Compound & System & Functional & Remark & 2D in-plane polarisation [pC/m] & Mean effective charge of a metal cation over its polar off-centre shift [e] \\
\hline
single layer of SnS-type SiGeSeTe with Si and Te in the upper sublayer and Ge and Se in the lower sublayer & energy-minimized from a polar starting model & r²SCAN+rVV10 & not checked against measurements; the polarization's branch is taken from another method; another form is lower than the polar one & 457 & 5.9 \\
an SnS-type monolayer of SnSiSeTe (Si and Se above, Sn and Te below) & relaxed from a polar start & LDA & not checked against measurements; the polarization's branch is taken from another method; another form is lower than the polar one & 366 & 5.0 \\
NbOI2-type phase of monolayer NbOI2 & +4% strain on the halogen-bridged axis, other lattice vector held, relaxed from a polar initial guess & HSE06 on r²SCAN+rVV10 geometries & not checked against measurements & 103 & 9.4 \\